Simulation summary

With RPBE on r2SCAN geometries, we obtain for vacancy-mediated migration of scandium in Al1 Os1 (Pm-3m) (from Sc_Os plus V_Os, ground-state pair has Sc moved to the Al sublattice, rich-limit chemical potentials from the elements or vanishing vacancy formation energy, competing compounds neglected) (remark: the same calculation in r2SCAN missed its lab check; an upper bound; diffusion in real samples may be far faster) a diffusion activation energy at the equilibrium vacancy concentration under Os-rich conditions of 3.78 eV and a diffusion activation energy at the equilibrium vacancy concentration under Al-rich conditions of 3.06 eV.
Calculations on Re migration by the vacancy mechanism in Zr (P63/mmc) (on Zr's site, paired with a vacancy of Zr) with PBEsol on r2SCAN geometries (remark: the same calculation in r2SCAN missed its lab check on differences between solutes) yield an activation energy of diffusion with equilibrium vacancies of 2.94 eV and a diffusion activation energy at constant vacancy concentration of 0.76 eV.